cubic double perovskite Ba₂ZnReO₆ by DFT (r2SCAN) → magnetic polarization (J = μ_0M) from r2SCAN 0.09 T
La₂HgO₄ (C2/m, No. 12) by a fit to the RPA's screening (on r²SCAN's bands) → range-separation parameter 1.35 Å⁻¹
HgCd3Se4 (P-43m), (100) surface by HSE06, as a correction to r²SCAN+rVV10 → HSE06 ionization potential 5.89 eV, EA (HSE06, most stable surface) 4.82 eV
Cd₈Si₈CSb₁₅ (C2, No. 5) by HSEsol → magnetization M 0.00 Bohr magnetons per atom
inverse perovskite Ba₃PbO (Pm3̄m, No. 221), (110) surface plane by r²SCAN+rVV10 → γ_surf 0.64 J/m²
Tb4CuS3 (R-3m) by DFT (r2SCAN) (remark: 4f moments left out) → magnetization M 0.00 Bohr magnetons per atom
Rb₂In₂B₂P₄O₁₆(OH)₂ (P1̄, No. 2) by DD-RSH-CAM with spin-orbit coupling → calculated energy band gap 9.08 eV
GeSiSe₃ (P2₁/c, No. 14) by rev-vdW-DF2 → V/N 26.3 Å³/atom
Bi₄As₂S₃ (P3̄m1, No. 164), zinc in an interstitial position by a hydrogen-like model (on r²SCAN+rVV10's band mass) (remark: a hydrogen-like estimate) → defect donor level below the conduction band edge 0.00 eV, distance of the deepest charge transition level from the closer band edge 0.00 eV
Be₂GeSiAs₄ (I4̄, No. 82) by DFT (r2SCAN) → V/N 19.4 Å³/atom
Li₂MnN₂ (P3̄m1, No. 164), (0001) surface plane by DFT (r2SCAN) → γ_surf 0.27 J/m²
MgHg₂CdS₄ (I4̄2m, No. 121) by HSEsol → calculated smallest valence-to-conduction band separation at the same k-point 1.64 eV, calculated Eg (with SOC) 1.63 eV, D_calc 5.71 g/cm³, energy relative to competing phases 19 meV atom⁻¹